First-principles data

1. single W adatom on Si(100)-(2×1), with one OH and one H on each dimer, and every OH on the same side of the row, surface reaction allowed: r2SCAN+rVV10 (remark: this method missed its lab check; an atom lies within the surface; it reacts with the surface, and a lower structure may well be missing) adatom adsorption energy vs. free atom, sign chosen so that positive means bound 4.37 eV